First-principles data

Within ωB97M-V//r²SCAN+rVV10, the reaction NH3 → NH2* + H* (dissociative adsorption) on bare InAs(110) (1.57 nm² cell) (remark: not checked against measurements) is found to have a reactant adsorption energy (negative if bound) of -1.16 eV, a reaction energy with the separated reactants as the zero of energy, to the product of 0.50 eV and a reaction energy ΔE, separated reactants → product, at the most favorable site found of 0.15 eV.
Within RPBE//rev-vdW-DF2, CCHCO* → CCHC* + O* on Ir(100) is found to have a transition-state energy relative to the adsorbed reactant of 1.54 eV.
Within r²SCAN+rVV10, a lone oxygen adatom on monolayer MoTe₂ (remark: not checked against measurements) is found to have an adsorption energy relative to the free atom (negative = bound) of -2.740 eV.
Co on the Al site at the CSL interface between Al-terminated θ-CuAl₂(001) and O-terminated α-quartz SiO₂(0001) (substituting for Al 1.8 Å from the interface plane, one solute atom per 1.08 nm², matched at 3:5 surface cells, rotated by 15°, SiO2 strained by 3.5% and -0.4%) was studied in DFT (r2SCAN) (remark: not checked against measurements; an idealized interface, with no sites tried inside the SiO2; the partner has distorted; may depend strongly on the coverage; the solute relaxes over 1 Å off that site), where its solute segregation energy, referenced to a substitutional site in bulk CuAl₂ (negative values favour segregation) equals -1.04 eV.
Within r²SCAN+rVV10//rev-vdW-DF2, SiH₃Cl* dissociation to SiH₃* and Cl* on N(CH₃)₂-precovered (3.7 nm⁻²), Si-terminated C54-TiSi₂(111) (1.36 nm² cell) (remark: not checked against measurements; an adsorbed state may be short-lived; it may split as it lands) is found to have a reaction energy for separately adsorbed reactants and products of -0.21 eV.
Within DFT (r2SCAN), a Zn atom (bonded to 4 O; 3.81 Å from the defect) at an O vacancy (charge +2; the missing O was bonded to 2 Ga and 1 Zn; nearest metals Zn at 1.5 Å, Ga at 2.1 Å, Ga at 2.9 Å, Zn at 3.1 Å and Ga at 3.3 Å) in amorphous Ga-Zn oxide (Ga:Zn = 1:1) (remark: such values missed their lab check; a learned potential made the glass; includes a lasting rearrangement of the glass) is found to have a ⁶⁷Zn NMR quadrupolar coupling parameter C_Q of 30.6 MHz and an EFG asymmetry parameter η of 0.47.
the aqueous-phase HOCl oxidation of the Si(SiH₃)(OH)₂-SiH₃ cluster model of Si at its Si-Si bond (3 further explicit waters, etchant at 1 mol/L, one-step oxidation) was studied in r²SCAN-D4/SMD//B3LYP-D4 (remark: this method missed its lab check; only the oxidant's O transfer was searched, and its Cl transfer may be much faster), where its overall free-energy barrier ΔG‡ (25 °C, largest climb from the reactants or any earlier minimum) equals 54.1 kJ mol⁻¹ and its log10 of the per-bond transition state theory rate in s⁻¹ at 25 °C in 1 M etchant equals 3.3.
Within DFT (r2SCAN), Ti on Hf's site next to interstitial N in monoclinic HfO2 (P21/c) (net spin 1 μB at charge +2 and 0 μB at charge +1) (remark: a lower electronic state was found; other motions may carry the capture; from an extrapolated curve; such barriers missed their lab check, and real ones can be far lower) is found to have an electron capture barrier from Marcus theory (initial charge state +2) of 0.36 eV.